Simulation summary

Formula	Case	Method	Remark	Result
HfO2 (amorphous, 6.7 surface F per nm²)	reaction F* + Hf(NEtMe)4 → NEtMe* + HfF(NEtMe)3 (Hf(NEtMe)4 = tetrakis(ethylmethylamido)hafnium), A = 1.19 nm² per cell	HSE06-D3(BJ)//r2SCAN+rVV10	r2SCAN+rVV10 missed its lab check on barriers; a higher saddle may lie on the way; crowded by its periodic images; one patch of a glass that a learned potential made; the slab has a lower form	activation barrier (from the adsorbed state) 0.77 eV; transition-state energy (relative to the separated reactants) -2.18 eV
TiN(100) (clean surface)	reaction Mo(CO)6 → Mo(CO)5* + CO* at a full inhibitor layer of 2,2,6,6-tetramethyl-3,5-heptanedione (enol) (bound by Hthd → C11H19O2* + ½ H2; 1.7 per nm²), A = 1.78 nm² per cell	rev-vdW-DF2//r2SCAN+rVV10	not checked against measurements; an unconfirmed saddle; its electronic state is in doubt	activation barrier (from the adsorbed state) 1.04 eV
Cl-terminated α-cristobalite SiO2(101) (4.9 Cl/nm²)	reaction Cl* + MoOCl4 → MoOCl5* (bound by one of its O in the place of that Cl), A = 1.63 nm² per cell	optB88-vdW//r2SCAN+rVV10	r2SCAN+rVV10 missed its lab check on barriers	activation barrier (from the adsorbed state) 1.35 eV; transition-state energy (relative to the separated reactants) 0.75 eV
clean Cu(111)	reaction Mn(iPr-amd)2 → Mn(iPr-amd)* + iPr-amd* (Mn(iPr-amd)2 = bis(N,N'-diisopropylacetamidinato)manganese), A = 1.48 nm² per cell	rev-vdW-DF2//r2SCAN+rVV10	r2SCAN+rVV10 missed its lab check on barriers; crowded by its periodic images; from a constrained structure, not a true saddle; the adsorbed molecule has a nearly broken bond	activation barrier (from the adsorbed state) 0.21 eV
clean Ru(0001)	reaction HfCp(NMe2)3 → C11H22HfN3* + H* (by C-H scission; HfCp(NMe2)3 = (cyclopentadienyl)tris(dimethylamido)hafnium) at a full inhibitor layer of (dimethylamino)trimethylsilane (bound by SiMe3(NMe2) → SiC5H14N* + ½ H2; 1.9 per nm²), A = 1.57 nm² per cell	r2SCAN+rVV10	not checked against measurements; an unconfirmed saddle; the inhibitors move aside, over an unknown barrier	activation barrier (from the adsorbed state) 1.17 eV
Si(110):H with one Si–H bond per top-layer atom	reaction Si-H* + Ge2H6 → Si-GeH3* + GeH4, A = 1.25 nm² per cell	ωB97M-V//r2SCAN+rVV10	r2SCAN+rVV10 missed its lab check on barriers; a lower path may exist	activation barrier (from the adsorbed state) 2.89 eV; transition-state energy (relative to the separated reactants) 2.57 eV